[rev-vdW-DF2//r2SCAN+rVV10] bare Si(100) with asymmetric dimers in a p(2×2) arrangement, reaction SiMe3(NMe2) → SiMe3* + NMe2* (dissociative adsorption), lateral cell area of 1.18 nm² (remark: not checked against measurements): adsorption energy before reaction (negative if bound) = -1.54 eV, reaction energy (from the separated reactants to the product) = -2.34 eV
[RPBE//r2SCAN+rVV10] α-cristobalite SiO2(101) surface with a single-silanol density of 4.9 nm⁻², reaction O-AlMe2* + N2O → O-AlMe(OMe)* + N2 (oxidant's insertion; following O-H* + AlMe3 → O-AlMe2* + CH4; the grafted Al is bonded to one O and one OH of the surface), lateral cell area of 1.63 nm² (remark: not checked against measurements): adsorption energy before reaction (negative if bound) = 0.07 eV, reaction energy (from the separated reactants to the separated products) = -3.19 eV, reaction energy (from the separated reactants to the adsorbed products, before desorption) = -3.08 eV, desorption energy of the gaseous product = -0.11 eV